{"compound": "InSi6", "space_group": "P-3m1", "method": "r2SCAN meta-GGA", "formation enthalpy [eV atom⁻¹]": 0.15}
{"compound": "cubic Sc4FeGa12", "space_group": "#229", "method": "r2SCAN meta-GGA", "formation enthalpy [eV atom⁻¹]": -0.48}